{"compound": "CsAsTeO6", "space_group": "P312", "system": "temperature: 300", "method": "Boltzmann equation in r2SCAN", "mean lattice thermal conductivity in r2SCAN at 300 K [W/(m K)]": 6.22, "lattice thermal conductivity in its worst direction at 300 K by the Boltzmann equation in r2SCAN [W/(m K)]": 1.21, "ratio of the best direction's lattice thermal conductivity to the worst's at 300 K by the Boltzmann equation in r2SCAN": 7.21, "mean width of the phonons, as a share of their frequency, at 300 K by the Boltzmann equation in r2SCAN [%]": 1.10, "share of the lattice thermal conductivity that is tunnelling between modes at 300 K by the Boltzmann equation in r2SCAN [%]": 2.04}
{"compound": "PtBiSe", "space_group": "P213", "method": "r2SCAN+rVV10", "density [g/cm³]": 11.83, "energy above competing phases [meV/atom]": -32, "cohesive energy [eV/atom]": 4.18, "states at Fermi level [per eV per atom]": 0.46}
{"compound": "NbTe3I", "space_group": "C2/c", "method": "r2SCAN+rVV10", "volume [Å³/atom]": 33.6}
{"compound": "CdNbZr2B4", "space_group": "P-6m2", "system": "spin-orbit: if heavy", "method": "r²SCAN", "resistivity at 300 K of a square wire 8 nm wide in r2SCAN, with any correction for spin-orbit coupling [μΩ cm]": 21.3}
{"compound": "Pd5Ni2", "space_group": "I4/mmm", "method": "r²SCAN", "largest atomic moment [μB]": 0.91, "magnetisation [T]": 0.39, "size of the spin polarisation at Fermi level [%]": 64, "lead of parallel spins over the best other order [meV per magnetic atom]": 11}
{"compound": "ordered Sn0.5Ge0.5Se", "space_group": "Pmn21", "method": "rev-vdW-DF2", "volume [Å³/atom]": 25.4}
{"compound": "AlF3", "space_group": "Im-3", "method": "r²SCAN", "electronic permittivity by r2SCAN": 1.90}
{"compound": "Heusler AlTaNi2", "method": "r2SCAN+rVV10", "shear modulus [GPa]": 68, "Young's modulus [GPa]": 186}
{"compound": "TiZnRbOF5", "space_group": "Imma", "method": "PBE0", "remark": "without LO-TO splitting", "highest zone-center phonon [cm-1]": 897}
{"compound": "TiMoC2", "space_group": "R-3m", "method": "r²SCAN", "magnetic moment [μB/atom]": 0.00}
{"compound": "Cs6O", "space_group": "Fd-3m", "method": "r²SCAN", "formation energy [eV/atom]": -0.48}
{"compound": "PbAc2Se", "space_group": "P4/mmm", "method": "r²SCAN", "logarithmic mean energy of the phonons that couple in r2SCAN [meV]": 8.9, "product of λ and the phonons' mean square energy [meV²]": 12}
{"compound": "Pd4NiO5", "space_group": "Ama2", "method": "r2SCAN+U", "largest atomic moment [μB]": 1.59, "magnetisation [T]": 0.00, "lead of parallel spins over the best other order [meV per magnetic atom]": -4}
{"compound": "Ba3BN3", "space_group": "Cmcm", "system": "temperature: 900, bands: hse06, doping: 19", "method": "Boltzmann transport at a constant relaxation time (r2SCAN's bands fitted to HSE06's, with spin-orbit coupling)", "Seebeck coefficient with 10¹⁹ electrons per cm³ at 900 K from the bands alone [μV/K]": -487, "conductivity mass with 10¹⁹ electrons per cm³ at 900 K [mₑ]": 0.82, "complexity factor with 10¹⁹ electrons per cm³ at 900 K": 2.4, "peak power factor with electrons at 900 K for 10 fs [μW/(cm K²)]": 55.7, "peak power factor with electrons at 900 K for 10 fs along the best axis [μW/(cm K²)]": 59.1, "ratio of the best axis's peak power factor with electrons at 900 K to the worst axis's at that doping": 1.1}
{"compound": "ordered HgTe0.5S0.5", "space_group": "I-42d", "method": "r2SCAN+rVV10", "formation energy [eV/atom]": -0.17}
{"compound": "ScNb2MoC3H", "space_group": "R3m", "system": "spin-orbit: if heavy", "method": "r2SCAN with the coupling to phonons", "Sommerfeld coefficient γ in r2SCAN, with any correction for spin-orbit coupling [mJ/(mol K²)]": 12.63}